DFT results

Calculations on a neutral native Ga interstitial in CoGa3Ge2La3 (space group P31m) (27-atom cell, chemical potentials of the pure elements) with PET-OMat-S (machine-learned potential) yield a formation energy of 0.56 eV.
Calculations on a substitutional Cu impurity at the Zn site in Au3TiZn2 (space group P4/mmm) (substitution level 1/8) with HSE06 (remark: doubtful: it includes the strain energy of another functional's geometry) yield a substitution energy of 0.33 eV.